MoRb2F4Br2 (I4/mmm) was studied in r²SCAN, where its formation energy from the elements equals -2.45 eV/atom.

Au3Ni2Ti3 (P-62m) was studied in r2SCAN+rVV10, where its formation energy from the elements equals -0.46 eV/atom.

Within DFT-LDA, Ba3Al2WO9 (P-3m1) (remark: doubtful: it includes the strain energy of another functional's geometry) is found to have a formation energy from the elements of -3.24 eV/atom.

ordered Nb0.25Ta0.75 (P42/mmc) was studied in HSE, where its formation energy from the elements equals 0.00 eV/atom.